DFT results

[r2SCAN+rVV10] W_6 on clean TiN(100), lowest form found, unreacted with the surface (remark: this method missed its lab check; a larger cell may hold a lower, longer shape): E_b = [n E_adatom/slab − E_cluster/slab − (n − 1) E_slab]/n = 2.63 eV, formation energy per metal atom (reference: bulk metal) = 2.46 eV, per-atom atomization energy of the supported cluster, to free atoms and the bare surface = 5.90 eV, fragmentation energy into adsorbed clusters of 4 and 2 atoms = 3.34 eV, fragmentation energy into adsorbed clusters of 3 and 3 atoms = 5.03 eV
[PBEsol] a 4-atom Sn cluster on bare β-Mo2N(001), lowest form found, unreacted with the surface (remark: the same calculation in r2SCAN+rVV10 missed its lab check): E_b = [n E_adatom/slab − E_cluster/slab − (n − 1) E_slab]/n = -0.13 eV, energy cost of splitting off one atom as an isolated adatom = -0.02 eV, fragmentation energy into adsorbed clusters of 2 and 2 atoms = 0.79 eV
[rev-vdW-DF2] 2-atom tungsten cluster supported on β-Si3N4(10-10) bearing 4.5 NH2 and 4.5 NH per square nanometre, lowest form found, unreacted with the surface (remark: the same calculation in r2SCAN+rVV10 missed its lab check; may include a change of the surface itself; rests on an intact structure that is metastable against reacting with the surface): E_b = [n E_adatom/slab − E_cluster/slab − (n − 1) E_slab]/n = 2.54 eV, energy cost of splitting off one atom as an isolated adatom = 5.08 eV
[r2SCAN+rVV10] 2-atom Mo cluster on Ru(0001), with a full layer of H in fcc hollows, lowest form found, including any reaction with the surface (remark: this method missed its lab check; it reacts with the surface, and a lower structure may well be missing): E_b = [n E_adatom/slab − E_cluster/slab − (n − 1) E_slab]/n = 0.74 eV, formation energy per metal atom (reference: bulk metal) = 1.78 eV, per-atom atomization energy of the supported cluster, to free atoms and the bare surface = 4.20 eV
[r2SCAN+rVV10] 4-atom Ni nucleus on an Al(111) substrate, lowest form found, unreacted with the surface (remark: this method missed its lab check; a larger cell may hold a lower, longer shape; rests on an intact structure that is metastable against reacting with the surface): E_b = [n E_adatom/slab − E_cluster/slab − (n − 1) E_slab]/n = 0.42 eV, energy cost of splitting off one atom as an isolated adatom = 0.45 eV, formation energy per metal atom (reference: bulk metal) = 0.57 eV, per-atom atomization energy of the supported cluster, to free atoms and the bare surface = 4.28 eV, fragmentation energy into adsorbed clusters of 2 and 2 atoms = 0.75 eV
[RPBE] Rh_2 on clean TiC(100), lowest form found, unreacted with the surface (remark: the same calculation in r2SCAN+rVV10 missed its lab check): E_b = [n E_adatom/slab − E_cluster/slab − (n − 1) E_slab]/n = 0.36 eV, energy cost of splitting off one atom as an isolated adatom = 0.72 eV, formation energy per metal atom (reference: bulk metal) = 0.98 eV, per-atom atomization energy of the supported cluster, to free atoms and the bare surface = 4.00 eV
[HSE06+D3(BJ)//r2SCAN+rVV10] 2 Rh atoms clustered on an α-cristobalite SiO2(101) surface having 4.9 single surface hydroxyls (one OH per Si) per nm², lowest form found, unreacted with the surface (remark: the same calculation in r2SCAN+rVV10 missed its lab check; may include a change of the surface itself; rests on an intact structure that is metastable against reacting with the surface): E_b = [n E_adatom/slab − E_cluster/slab − (n − 1) E_slab]/n = 0.51 eV, energy cost of splitting off one atom as an isolated adatom = 1.03 eV
[r2SCAN+rVV10] a 2-atom Ag cluster on monolayer WS2, lowest form found, unreacted with the surface (remark: this method missed its lab check): E_b = [n E_adatom/slab − E_cluster/slab − (n − 1) E_slab]/n = 0.59 eV, energy cost of splitting off one atom as an isolated adatom = 1.18 eV, formation energy per metal atom (reference: bulk metal) = 1.88 eV, per-atom atomization energy of the supported cluster, to free atoms and the bare surface = 1.30 eV
[RPBE] 3-atom Ir nucleus on an Ag(111) substrate, lowest form found, unreacted with the surface (remark: the same calculation in r2SCAN+rVV10 missed its lab check): E_b = [n E_adatom/slab − E_cluster/slab − (n − 1) E_slab]/n = 1.40 eV, energy cost of splitting off one atom as an isolated adatom = 2.17 eV, formation energy per metal atom (reference: bulk metal) = 2.53 eV, per-atom atomization energy of the supported cluster, to free atoms and the bare surface = 4.00 eV
[PBEsol] Pd_3 on clean AlN(10-10), lowest form found, unreacted with the surface (remark: the same calculation in r2SCAN+rVV10 missed its lab check): E_b = [n E_adatom/slab − E_cluster/slab − (n − 1) E_slab]/n = 0.30 eV, energy cost of splitting off one atom as an isolated adatom = 0.50 eV, formation energy per metal atom (reference: bulk metal) = 1.08 eV, per-atom atomization energy of the supported cluster, to free atoms and the bare surface = 3.37 eV
[r2SCAN+rVV10] 5-atom Ni nucleus on a Ta(110) substrate, lowest form found, unreacted with the surface (remark: this method missed its lab check): E_b = [n E_adatom/slab − E_cluster/slab − (n − 1) E_slab]/n = 0.08 eV, energy cost of splitting off one atom as an isolated adatom = 0.09 eV, formation energy per metal atom (reference: bulk metal) = -0.19 eV, per-atom atomization energy of the supported cluster, to free atoms and the bare surface = 5.04 eV, fragmentation energy into adsorbed clusters of 3 and 2 atoms = 0.13 eV
[PBEsol] cluster of 5 Ta atoms on the clean (100) surface of distorted cubic TaN, lowest form found, unreacted with the surface (remark: the same calculation in r2SCAN+rVV10 missed its lab check; rests on an intact structure that is metastable against reacting with the surface; a soft, vacancy-free slab, unlike the real crystal): E_b = [n E_adatom/slab − E_cluster/slab − (n − 1) E_slab]/n = 1.73 eV, energy cost of splitting off one atom as an isolated adatom = 1.66 eV, formation energy per metal atom (reference: bulk metal) = 1.46 eV, per-atom atomization energy of the supported cluster, to free atoms and the bare surface = 7.47 eV, fragmentation energy into adsorbed clusters of 3 and 2 atoms = 2.63 eV
[r2SCAN+rVV10] 6-atom Ru nucleus on a Cu(100) substrate, lowest form found, unreacted with the surface (remark: this method missed its lab check): E_b = [n E_adatom/slab − E_cluster/slab − (n − 1) E_slab]/n = 1.32 eV, energy cost of splitting off one atom as an isolated adatom = 2.03 eV, formation energy per metal atom (reference: bulk metal) = 1.50 eV, per-atom atomization energy of the supported cluster, to free atoms and the bare surface = 5.17 eV, fragmentation energy into adsorbed clusters of 4 and 2 atoms = 1.63 eV, fragmentation energy into adsorbed clusters of 3 and 3 atoms = 2.89 eV
[r2SCAN+rVV10] Au_2 cluster on the clean wurtzite ZnO(10-10) surface, lowest form found, unreacted with the surface (remark: this method missed its lab check): E_b = [n E_adatom/slab − E_cluster/slab − (n − 1) E_slab]/n = 0.88 eV, energy cost of splitting off one atom as an isolated adatom = 1.77 eV, formation energy per metal atom (reference: bulk metal) = 1.17 eV, per-atom atomization energy of the supported cluster, to free atoms and the bare surface = 2.65 eV
[r2SCAN+rVV10] Cu_4 cluster on a 1T-HfS2 monolayer, lowest form found, unreacted with the surface (remark: this method missed its lab check): E_b = [n E_adatom/slab − E_cluster/slab − (n − 1) E_slab]/n = -0.21 eV, energy cost of splitting off one atom as an isolated adatom = 0.12 eV, formation energy per metal atom (reference: bulk metal) = 1.43 eV, per-atom atomization energy of the supported cluster, to free atoms and the bare surface = 2.71 eV, fragmentation energy into adsorbed clusters of 2 and 2 atoms = 0.49 eV
[r2SCAN+rVV10] In_4 adsorbed on a 2D h-BN monolayer, lowest form found, unreacted with the surface (remark: this method missed its lab check): E_b = [n E_adatom/slab − E_cluster/slab − (n − 1) E_slab]/n = 1.14 eV, energy cost of splitting off one atom as an isolated adatom = 1.90 eV, per-atom atomization energy of the supported cluster, to free atoms and the bare surface = 1.46 eV, fragmentation energy into adsorbed clusters of 2 and 2 atoms = 1.89 eV
[r2SCAN+rVV10] Al_3 on clean GaAs(110), lowest form found, unreacted with the surface (remark: this method missed its lab check; the flat form isn't level): E_b = [n E_adatom/slab − E_cluster/slab − (n − 1) E_slab]/n = 0.47 eV, energy cost of splitting off one atom as an isolated adatom = 0.85 eV, formation energy per metal atom (reference: bulk metal) = 0.96 eV, per-atom atomization energy of the supported cluster, to free atoms and the bare surface = 2.78 eV
[PBEsol] a 3-atom Rh cluster on Si(100)-(2×1), with one H on each dimer atom, lowest form found, including any reaction with the surface (remark: the same calculation in r2SCAN+rVV10 missed its lab check; an atom lies within the surface; it reacts with the surface, and a lower structure may well be missing): E_b = [n E_adatom/slab − E_cluster/slab − (n − 1) E_slab]/n = 0.39 eV, formation energy per metal atom (reference: bulk metal) = 0.29 eV, per-atom atomization energy of the supported cluster, to free atoms and the bare surface = 6.38 eV
[PBEsol] 5-atom Mo nucleus on a Pt(111) substrate, lowest form found, unreacted with the surface (remark: the same calculation in r2SCAN+rVV10 missed its lab check; rests on an intact structure that is metastable against reacting with the surface): E_b = [n E_adatom/slab − E_cluster/slab − (n − 1) E_slab]/n = 0.61 eV, energy cost of splitting off one atom as an isolated adatom = 0.54 eV, formation energy per metal atom (reference: bulk metal) = 1.07 eV, per-atom atomization energy of the supported cluster, to free atoms and the bare surface = 6.05 eV, fragmentation energy into adsorbed clusters of 3 and 2 atoms = 0.91 eV
[PBEsol] 6-atom Cu cluster on bare hexagonal La2O3(0001), lowest form found, unreacted with the surface (remark: the same calculation in r2SCAN+rVV10 missed its lab check): E_b = [n E_adatom/slab − E_cluster/slab − (n − 1) E_slab]/n = 1.54 eV, energy cost of splitting off one atom as an isolated adatom = 2.18 eV, formation energy per metal atom (reference: bulk metal) = 1.29 eV, per-atom atomization energy of the supported cluster, to free atoms and the bare surface = 2.79 eV, fragmentation energy into adsorbed clusters of 4 and 2 atoms = 1.93 eV, fragmentation energy into adsorbed clusters of 3 and 3 atoms = 2.59 eV
[r2SCAN+rVV10] 4-atom Ni nucleus on a Ti(0001) substrate, lowest form found, unreacted with the surface (remark: this method missed its lab check; the slab's magnetism may be an artefact): E_b = [n E_adatom/slab − E_cluster/slab − (n − 1) E_slab]/n = 0.32 eV, energy cost of splitting off one atom as an isolated adatom = 0.45 eV, formation energy per metal atom (reference: bulk metal) = 0.05 eV, per-atom atomization energy of the supported cluster, to free atoms and the bare surface = 4.80 eV, fragmentation energy into adsorbed clusters of 2 and 2 atoms = 0.53 eV
[rev-vdW-DF2] Rh_2 cluster supported on a MoS2 monolayer, lowest form found, unreacted with the surface (remark: the same calculation in r2SCAN+rVV10 missed its lab check): E_b = [n E_adatom/slab − E_cluster/slab − (n − 1) E_slab]/n = 0.35 eV, energy cost of splitting off one atom as an isolated adatom = 0.71 eV, formation energy per metal atom (reference: bulk metal) = 2.48 eV, per-atom atomization energy of the supported cluster, to free atoms and the bare surface = 3.63 eV
[HSE06+D3(BJ)//r2SCAN+rVV10] a 2-atom Rh cluster on bare α-Al2O3(0001), lowest form found, unreacted with the surface (remark: the same calculation in r2SCAN+rVV10 missed its lab check; the flat form isn't level): E_b = [n E_adatom/slab − E_cluster/slab − (n − 1) E_slab]/n = 0.55 eV, energy cost of splitting off one atom as an isolated adatom = 1.10 eV, per-atom atomization energy of the supported cluster, to free atoms and the bare surface = 2.46 eV
[PBEsol] Al_6 cluster supported on a WSe2 monolayer, lowest form found, unreacted with the surface (remark: the same calculation in r2SCAN+rVV10 missed its lab check): E_b = [n E_adatom/slab − E_cluster/slab − (n − 1) E_slab]/n = 1.22 eV, energy cost of splitting off one atom as an isolated adatom = 2.30 eV, formation energy per metal atom (reference: bulk metal) = 1.34 eV, per-atom atomization energy of the supported cluster, to free atoms and the bare surface = 2.47 eV, fragmentation energy into adsorbed clusters of 4 and 2 atoms = 3.08 eV, fragmentation energy into adsorbed clusters of 3 and 3 atoms = 3.78 eV
[r2SCAN+rVV10] 5-atom Cu cluster on bare Si0.5Ge0.5(100), with buckled dimers (p(2×2)), lowest form found, unreacted with the surface (remark: this method missed its lab check; an atom lies within the surface; rests on an intact structure that is metastable against reacting with the surface): E_b = [n E_adatom/slab − E_cluster/slab − (n − 1) E_slab]/n = 0.44 eV, energy cost of splitting off one atom as an isolated adatom = 0.50 eV, formation energy per metal atom (reference: bulk metal) = 0.62 eV, per-atom atomization energy of the supported cluster, to free atoms and the bare surface = 3.52 eV, fragmentation energy into adsorbed clusters of 3 and 2 atoms = 0.54 eV
[PBEsol] 4-atom Mo cluster on hydroxylated monoclinic HfO2(-111), with 2.3 terminal OH and 2.3 bridging OH per nm², lowest form found, unreacted with the surface (remark: the same calculation in r2SCAN+rVV10 missed its lab check; rests on an intact structure that is metastable against reacting with the surface; a cluster reacted with the surface in this method): E_b = [n E_adatom/slab − E_cluster/slab − (n − 1) E_slab]/n = 2.33 eV, formation energy per metal atom (reference: bulk metal) = 2.79 eV, per-atom atomization energy of the supported cluster, to free atoms and the bare surface = 4.33 eV, fragmentation energy into adsorbed clusters of 2 and 2 atoms = 3.33 eV
[HSE06+D3(BJ)//r2SCAN+rVV10] In_2 on clean GaN(10-10), lowest form found, unreacted with the surface (remark: the same calculation in r2SCAN+rVV10 missed its lab check; the program warned about an electronic state): E_b = [n E_adatom/slab − E_cluster/slab − (n − 1) E_slab]/n = 0.07 eV, energy cost of splitting off one atom as an isolated adatom = 0.15 eV
[PBEsol] 5-atom Bi nucleus on a Mo(110) substrate, lowest form found, unreacted with the surface (remark: the same calculation in r2SCAN+rVV10 missed its lab check; a larger cell may hold a lower, longer shape): E_b = [n E_adatom/slab − E_cluster/slab − (n − 1) E_slab]/n = -0.09 eV, energy cost of splitting off one atom as an isolated adatom = -0.03 eV, per-atom atomization energy of the supported cluster, to free atoms and the bare surface = 4.55 eV, fragmentation energy into adsorbed clusters of 3 and 2 atoms = -0.13 eV
[RPBE] Mo_6 on clean ZrN(100), lowest form found, unreacted with the surface (remark: the same calculation in r2SCAN+rVV10 missed its lab check; the program warned about an electronic state): E_b = [n E_adatom/slab − E_cluster/slab − (n − 1) E_slab]/n = 1.61 eV, energy cost of splitting off one atom as an isolated adatom = 2.12 eV, formation energy per metal atom (reference: bulk metal) = 1.63 eV, per-atom atomization energy of the supported cluster, to free atoms and the bare surface = 4.02 eV, fragmentation energy into adsorbed clusters of 4 and 2 atoms = 2.20 eV, fragmentation energy into adsorbed clusters of 3 and 3 atoms = 3.50 eV
[r2SCAN+rVV10] Ag_6 on clean InP(110), lowest form found, unreacted with the surface (remark: this method missed its lab check; a larger cell may hold a lower, longer shape): E_b = [n E_adatom/slab − E_cluster/slab − (n − 1) E_slab]/n = 0.50 eV, formation energy per metal atom (reference: bulk metal) = 0.72 eV, per-atom atomization energy of the supported cluster, to free atoms and the bare surface = 2.45 eV, fragmentation energy into adsorbed clusters of 4 and 2 atoms = -0.20 eV, fragmentation energy into adsorbed clusters of 3 and 3 atoms = 0.47 eV